Relaxed structures from a DFT study of a Si vacancy near the interface of Al2O3 on 4H-SiC(0001)

They can include metastable forms and reference structures, such as a clean host or a free molecule. Learned potentials proposed many of the starting structures, and made any amorphous part.

A periodic cell (Al100C150H8O162Si149, charge -4), relaxed in HSE06:
569
Lattice="10.6706 11.0892 0 -11.5242 11.0892 0 0.2194 0.2714 24.2736" pbc="T T T"
C -3.356 11.877 0.13
C 7.743 11.876 0.133
C -0.779 3.073 0.233
C -3.791 3.735 0.224
C -4.616 6.643 0.234
C 0.429 8.197 0.207
C -5.518 9.615 0.188
C 5.579 9.619 0.179
C -1.207 14.161 0.229
C -4.218 14.827 0.214
C -7.249 15.517 0.168
C 3.849 15.515 0.187
C -5.043 17.737 0.218
C 0.008 19.284 0.217
C -2.844 19.992 0.241
C 0.05 0.082 0.292
C -7.673 7.503 0.281
C 3.427 7.498 0.251
C -2.423 8.901 0.256
C -8.517 10.468 0.278
C 2.579 10.465 0.266
C -0.379 11.17 0.293
C -6.359 12.591 0.308
C 4.74 12.594 0.327
C 2.205 2.328 0.37
C 1.287 5.227 0.372
C -1.641 5.966 0.437
C 1.78 13.413 0.38
C 0.858 16.313 0.375
C -2.064 17.057 0.418
Si -2.494 2.508 0.811
Si -6.363 6.179 0.781
Si 4.734 6.182 0.799
Si -4.208 8.391 0.805
Si 6.893 8.386 0.801
Si -5.05 11.348 0.821
Si 6.049 11.335 0.827
Si -2.932 13.607 0.812
Si 0.456 1.831 0.9
Si -3.367 5.436 0.92
Si 1.708 7.006 0.88
Si -7.184 9.199 0.912
Si 3.91 9.189 0.904
Si -10.231 9.891 0.896
Si 0.867 9.888 0.895
Si -2.104 10.672 0.868
Si 8.996 10.666 0.869
Si 0.022 12.919 0.897
Si -5.931 14.348 0.855
Si 5.174 14.343 0.861
Si -3.799 16.536 0.913
Si 1.272 18.091 0.882
Si 2.637 4.044 1.014
Si -1.185 7.689 1.004
Si 3.056 12.142 0.996
Si -8.04 12.155 0.992
Si 2.2 15.131 1.014
Si -1.62 18.776 1
Si -0.386 4.733 1.076
Si -0.828 15.821 1.068
C -2.501 2.51 2.734
C -6.364 6.213 2.712
C 4.732 6.217 2.692
C -4.196 8.427 2.717
C 6.915 8.427 2.688
C 3.867 9.199 2.748
C -5.061 11.376 2.729
C 6.036 11.369 2.735
C -2.935 13.607 2.733
C -5.934 14.344 2.73
C 0.488 1.797 2.785
C 2.621 4.008 2.833
C -3.366 5.459 2.798
C 1.748 6.968 2.756
C -7.211 9.193 2.78
C -10.187 9.916 2.78
C 0.902 9.92 2.778
C -2.084 10.66 2.76
C 9.017 10.657 2.759
C -8.057 12.134 2.829
C 3.04 12.137 2.833
C 0.056 12.886 2.784
C 5.173 14.346 2.759
C -3.79 16.562 2.768
C 1.321 18.046 2.78
C -1.643 18.787 2.845
C -0.375 4.733 2.898
C -1.219 7.697 2.85
C 2.187 15.106 2.854
C -0.812 15.822 2.891
Si -1.227 1.288 3.404
Si -2.093 4.223 3.445
Si -5.079 4.982 3.396
Si -2.936 7.195 3.416
Si -5.915 7.939 3.363
Si 5.18 7.939 3.401
Si -8.916 8.684 3.416
Si 2.19 8.673 3.414
Si -0.802 9.432 3.426
Si 7.304 10.129 3.401
Si -3.789 10.156 3.384
Si -6.759 10.906 3.419
Si 4.336 10.875 3.435
Si -9.77 11.642 3.425
Si 1.323 11.635 3.426
Si -1.669 12.39 3.403
Si -4.652 13.127 3.387
Si 6.463 13.095 3.377
Si -7.61 13.884 3.441
Si 3.481 13.863 3.443
Si -5.511 16.079 3.438
Si 2.615 16.839 3.422
Si -3.383 18.28 3.411
Si -1.233 20.519 3.425
Si 0.932 3.511 3.486
Si 3.052 5.752 3.475
Si 0.084 6.473 3.486
Si 0.475 14.594 3.469
Si -2.554 15.33 3.456
Si -0.376 17.558 3.469
C 2.856 5.685 5.235
C 5.224 8.145 5.167
C -5.363 15.938 5.202
C -1.225 1.29 5.299
C -2.091 4.235 5.325
C -2.956 7.201 5.303
C -5.927 7.939 5.271
C -8.91 8.679 5.306
C 2.182 8.684 5.298
C -0.806 9.436 5.309
C -3.789 10.138 5.28
C 7.342 10.167 5.292
C -6.774 10.892 5.302
C 4.302 10.931 5.311
C -9.765 11.631 5.31
C 1.325 11.641 5.31
C -1.659 12.384 5.298
C -4.645 13.07 5.285
C 6.456 13.108 5.28
C -7.624 13.855 5.314
C 3.474 13.873 5.321
C 0.498 14.59 5.34
C -2.482 15.33 5.332
C 5.592 16.077 5.291
C 2.617 16.829 5.311
C -0.365 17.555 5.34
C -3.365 18.291 5.294
C -1.222 20.518 5.309
C 0.9 3.471 5.351
C 0.022 6.487 5.352
Si 0.477 1.775 5.937
Si 2.638 4.06 5.916
Si -0.359 4.74 5.939
Si -3.365 5.475 5.922
Si 1.803 6.926 5.925
Si -1.241 7.705 5.929
Si -4.224 8.43 5.916
Si 6.824 8.412 5.892
Si 3.933 9.13 5.893
Si -7.203 9.175 5.919
Si 0.921 9.898 5.925
Si -2.088 10.659 5.915
Si 9.012 10.659 5.92
Si -5.063 11.378 5.912
Si 6.028 11.364 5.906
Si -8.052 12.149 5.919
Si 3.04 12.137 5.924
Si 0.049 12.865 5.934
Si -2.961 13.617 5.918
Si 8.156 13.598 5.924
Si 5.189 14.346 5.917
Si -5.904 14.401 5.895
Si 2.196 15.097 5.936
Si -0.801 15.821 5.945
Si -3.853 16.557 5.901
Si 4.324 17.312 5.923
Si 1.332 18.05 5.943
Si -1.68 18.787 5.923
Si 0.479 21.002 5.929
C 0.484 1.767 7.825
C 2.619 4 7.821
C -0.374 4.735 7.83
C -3.358 5.484 7.807
C 1.759 6.952 7.829
C -1.237 7.711 7.811
C -4.228 8.433 7.807
C 6.872 8.431 7.806
C -7.207 9.172 7.817
C 3.891 9.174 7.813
C 0.911 9.904 7.815
C -2.092 10.659 7.804
C 9.013 10.655 7.81
C -5.078 11.376 7.802
C 6.021 11.378 7.802
C -8.057 12.131 7.808
C 3.036 12.137 7.812
C 0.054 12.865 7.82
C -2.953 13.607 7.816
C 8.15 13.602 7.816
C -5.91 14.354 7.803
C 5.19 14.355 7.807
C 2.194 15.092 7.823
C -0.799 15.825 7.83
C -3.786 16.575 7.803
C 4.325 17.311 7.814
C 1.336 18.039 7.828
C -1.658 18.793 7.806
C 0.486 20.99 7.816
C 4.749 6.223 8.028
Si -0.804 3.002 8.426
Si 4.34 4.538 8.412
Si 1.354 5.23 8.446
Si -1.646 5.986 8.437
Si -4.632 6.707 8.449
Si 6.418 6.693 8.439
Si 3.498 7.418 8.431
Si 0.49 8.167 8.44
Si -2.518 8.932 8.433
Si 8.559 8.921 8.427
Si 5.593 9.638 8.448
Si -8.485 10.42 8.444
Si 2.625 10.398 8.437
Si -0.37 11.128 8.423
Si -3.386 11.883 8.429
Si 7.714 11.868 8.43
Si -6.342 12.645 8.41
Si 4.754 12.618 8.414
Si -9.323 13.381 8.433
Si 1.767 13.362 8.44
Si -1.246 14.092 8.426
Si -4.224 14.88 8.437
Si 6.895 14.862 8.447
Si 3.906 15.581 8.431
Si -2.102 17.071 8.432
Si 3.039 18.539 8.447
Si 0.042 19.265 8.443
Si -0.801 22.22 8.43
Si -5.501 9.663 8.454
Si 0.903 16.313 8.452
C -0.823 2.986 10.311
C -1.637 6.003 10.315
C -4.628 6.701 10.338
C 0.477 8.169 10.348
C -2.53 8.94 10.315
C 8.576 8.937 10.316
C -0.372 11.12 10.311
C -3.409 11.87 10.332
C 7.693 11.869 10.336
C -6.344 12.633 10.293
C 4.753 12.641 10.293
C -1.254 14.077 10.312
C -7.201 15.535 10.349
C 3.908 15.576 10.329
C -2.056 17.089 10.316
C 3.032 18.531 10.348
C 0.061 19.253 10.344
C -0.795 22.203 10.316
C 1.334 5.206 10.372
C 3.427 7.471 10.374
C -5.514 9.648 10.365
C 5.586 9.649 10.382
C -8.486 10.425 10.356
C 2.609 10.434 10.358
C -9.329 13.364 10.357
C 1.77 13.375 10.356
C -4.198 14.888 10.372
C 6.904 14.887 10.369
C 0.91 16.296 10.36
C -5.017 17.793 10.371
Si 0.478 1.759 10.887
Si 2.638 3.999 10.941
Si -0.397 4.726 10.931
Si 4.758 6.213 10.855
Si -1.237 7.729 10.948
Si -7.224 9.166 10.947
Si 0.908 9.886 10.939
Si 9 10.649 10.892
Si -2.101 10.66 10.891
Si -8.031 12.162 10.948
Si 3.062 12.158 10.945
Si 0.043 12.853 10.888
Si -2.975 13.596 10.882
Si 8.137 13.588 10.883
Si -5.904 14.357 10.907
Si 5.204 14.353 10.904
Si 2.203 15.095 10.933
Si -0.828 15.817 10.929
Si 4.34 17.307 10.932
Si -1.667 18.812 10.947
Si 0.481 20.973 10.94
Si -3.303 5.543 11.026
Si 1.759 6.928 10.966
Si -4.223 8.421 10.99
Si 6.88 8.406 11.007
Si 3.868 9.16 10.957
Si -5.125 11.381 10.968
Si 5.977 11.377 10.973
Si -3.729 16.631 11.036
Si 1.327 18.01 10.956
H 0.485 1.709 12.366
H 4.703 6.177 12.368
H 0.064 12.802 12.366
H 4.307 17.278 12.424
O -0.53 4.653 12.517
O -2.022 10.742 12.532
O 9.082 10.732 12.534
O -0.906 15.747 12.517
O 2.773 4.012 12.64
O 1.815 6.873 12.647
O -1.355 7.91 12.61
O -4.188 8.283 12.592
O 6.938 8.294 12.616
O -7.362 9.252 12.608
O 3.738 9.284 12.624
O 0.881 9.706 12.595
O -5.352 11.414 12.604
O 5.754 11.469 12.616
O -7.885 12.253 12.635
O 3.21 12.27 12.633
O -3.084 13.524 12.555
O 8.021 13.528 12.557
O -5.882 14.275 12.595
O 5.2 14.291 12.583
O 2.366 15.117 12.62
O 1.418 17.964 12.626
O -1.764 18.989 12.61
O 0.462 20.779 12.593
O -3.097 5.713 12.661
O -3.455 16.755 12.687
Al -2.977 7.429 13.537
Al -6.86 10.84 13.457
Al 4.237 10.856 13.466
Al -7.47 14.029 13.527
Al 3.618 14.016 13.529
Al -1.737 4.082 13.645
Al 2.031 8.508 13.644
Al -2.178 15.241 13.622
Al -3.388 18.511 13.55
Al 1.603 19.59 13.647
Al -0.95 9.462 13.663
Al 9.139 12.132 13.731
Al -1.976 12.165 13.722
Al 6.482 13.432 13.724
Al -4.608 13.47 13.744
Al -1.361 20.531 13.664
Al 2.561 5.44 13.898
Al 2.122 16.515 13.912
O -0.769 2.609 14.141
O -1.219 13.735 14.133
O -0.658 11.137 14.418
O 10.459 11.114 14.418
O -3.357 3.764 14.58
O -2.399 8.908 14.611
O -8.374 10.139 14.599
O 2.719 10.157 14.61
O -3.575 12.129 14.599
O 7.536 12.115 14.6
O -6.389 13.063 14.639
O 4.709 13.057 14.632
O -3.78 14.87 14.596
O -2.801 19.985 14.622
O 3.944 4.414 14.725
O 2.883 7.102 14.724
O 3.508 15.49 14.721
O 2.452 18.174 14.721
O 0.483 8.833 14.772
O 0.066 19.897 14.773
Al -10.028 11.007 14.87
Al 1.055 11.012 14.862
O -9.525 12.72 14.921
O 1.556 12.732 14.9
O 1.279 4.54 14.957
O -1.322 5.2 15.05
Al 0.259 13.881 15.045
O 0.844 15.632 14.956
O -1.75 16.332 15.044
Al 0.71 2.789 15.054
O -5.959 10.487 15.142
O -3.451 6.819 15.234
O 5.134 10.503 15.154
O -3.891 17.915 15.242
Al -3.119 5.135 15.702
Al -3.551 16.236 15.714
Al -4.422 11.198 15.775
Al 6.684 11.195 15.781
Al 0.153 5.479 15.965
Al -0.28 16.575 15.969
Al -7.285 9.625 16.061
Al 3.805 9.628 16.065
Al -2.947 8.389 16.211
Al -6.798 12.47 16.233
Al 4.31 12.457 16.231
Al -3.372 19.475 16.217
Al -7.093 15.483 16.411
Al 4.006 15.473 16.407
Al 2.829 7.17 16.475
Al 2.406 18.254 16.475
O -0.143 2.402 16.645
O 0.957 6.904 16.59
Al 0.365 8.633 16.591
O -10.529 10.658 16.632
O 0.563 10.668 16.631
O -0.585 13.493 16.64
O 0.54 17.987 16.605
Al -0.059 19.715 16.596
O -6.574 8.011 16.826
O 4.517 8.018 16.833
O -8.791 8.883 16.85
O -5.314 15.469 16.773
O 5.785 15.462 16.764
O 2.299 8.888 16.857
O -3.739 10.022 16.889
O 7.365 10.021 16.892
O -5.138 12.481 16.894
O 5.967 12.48 16.893
O -7.635 11.125 17.029
O 3.459 11.128 17.039
O -7.491 13.864 17.135
O 3.611 13.855 17.126
O -1.399 8.466 17.155
O -1.822 19.547 17.162
O -2.216 5.073 17.313
O 3.238 5.541 17.265
O -2.634 16.17 17.314
O 2.818 16.624 17.26
Al -0.208 12.038 17.549
Al 0.229 0.944 17.553
O 0.345 4.718 17.636
O -0.081 15.802 17.633
O -3.815 7.454 17.71
Al -4.693 14.043 17.702
Al 6.412 14.043 17.699
O -4.245 18.546 17.715
Al -1.062 3.578 17.754
Al -1.494 14.671 17.755
Al -9.183 10.436 17.86
Al 1.905 10.446 17.86
O -3.009 13.737 18.095
O 8.095 13.731 18.092
Al -5.476 7.787 18.207
Al 5.615 7.786 18.215
Al 1.877 5.168 18.423
Al -2.469 6.48 18.358
O -9.689 12.18 18.377
O 1.398 12.192 18.375
Al 1.452 16.254 18.415
Al -2.893 17.578 18.36
O -1.459 11.249 18.532
O 9.645 11.246 18.531
O 0.575 9.06 18.63
Al -8.258 13.195 18.576
Al 2.842 13.191 18.569
O 0.156 20.147 18.631
Al -3.967 10.317 18.678
Al 7.126 10.316 18.681
O -5.551 9.487 18.889
O 5.541 9.494 18.885
Al -1.2 9.061 18.987
Al -1.623 20.157 18.994
O -0.478 2.638 19.245
O 2.363 3.549 19.203
O -0.908 13.731 19.245
O 1.942 14.639 19.199
O -1.287 7.233 19.419
O -8.398 9.99 19.351
O 2.678 10.017 19.361
Al -2.388 12.562 19.402
Al 8.717 12.559 19.402
O -5.378 14.559 19.369
O 5.726 14.554 19.368
O -1.707 18.324 19.423
O -5.742 6.467 19.524
O 5.349 6.471 19.528
O -4.154 11.902 19.538
O 6.945 11.905 19.541
O -6.93 12.277 19.483
O 4.168 12.279 19.483
O -2.908 9.303 19.612
O 8.187 9.301 19.608
O 1.688 6.433 19.689
Al -6.789 10.468 19.681
Al 4.299 10.464 19.683
O 1.27 17.515 19.685
O -2.975 5.514 19.762
Al 1.78 8.421 19.843
O -3.402 16.608 19.758
Al 1.351 19.508 19.849
Al -4.63 5.121 19.957
Al -5.06 16.219 19.955
Al 0.998 2.842 20.13
Al 0.574 13.931 20.12
Al 5.476 13.146 20.468
Al -5.632 13.159 20.474
O -7.725 8.122 20.62
O 3.392 8.143 20.582
Al -1.675 6.289 20.93
O -0.893 9.712 20.946
Al -2.1 17.377 20.929
O -1.321 20.806 20.924
O -10.016 12.457 21.046
O 1.077 12.463 21.048
Al -6.674 6.893 21.084
Al 4.416 6.908 21.101
O 0.668 4.183 21.202
O -1.921 12.253 21.201
O 9.182 12.254 21.204
O 0.253 15.268 21.204
Al 1.499 5.81 21.442
Al -2.578 9.194 21.419
Al 8.524 9.191 21.414
O -6.587 10.314 21.442
O 4.515 10.326 21.441
Al 1.079 16.895 21.438
O 1.367 9.063 21.526
Al -0.387 11.36 21.504
Al 10.716 11.353 21.504
O 0.935 20.173 21.531
O 3.412 5.47 21.601
O -7.121 13.643 21.607
O 3.983 13.645 21.612
O 2.998 16.554 21.61
O -0.087 6.842 21.732
O -2.824 7.403 21.707
O -0.498 17.931 21.73
O -3.24 18.493 21.708
O -4.649 5.149 21.788
O 5.744 7.888 21.846
O -4.328 13.433 21.786
O 6.772 13.43 21.791
O -5.073 16.244 21.781
O -5.367 7.875 21.864
O -1.856 4.697 22.017
Al 3.025 9.332 22.048
O -3.834 10.363 21.966
O 7.273 10.363 21.964
O -2.277 15.785 22.006
Al -8.076 9.327 22.06
Al -8.556 12.531 22.147
Al 2.542 12.533 22.142
Al -3.274 12.038 22.397
Al 7.83 12.033 22.399
Al -3.441 3.956 22.538
Al -5.345 9.596 22.504
Al 5.758 9.598 22.503
Al -3.872 15.053 22.535
Al -4.208 6.786 22.586
Al -0.003 8.513 22.556
Al 3.508 15.15 22.641
Al -7.597 15.157 22.639
Al -4.635 17.882 22.582
Al -0.424 19.597 22.561
Al -0.261 4.223 22.761
Al -0.69 15.313 22.756
O -8.343 10.956 23.043
O 2.739 10.961 23.029
O -7.569 8.04 23.137
O 3.535 8.026 23.099
O -1.739 9.142 23.125
O -11.137 11.44 23.149
O -2.143 20.237 23.112
O 2.591 2.817 23.182
O 1.221 5.269 23.227
O -0.057 11.444 23.15
O 2.175 13.906 23.194
O 0.803 16.356 23.23
H -6.164 12.841 23.49
H 4.938 12.857 23.508
H -1.369 6.285 23.623
H -1.78 17.38 23.605
